DFT results

With DFT-PBEsol, we obtain for VPd2Pt in P4/mmm a lowest optical phonon at the zone centre (negative if imaginary) of 124.3 cm⁻¹.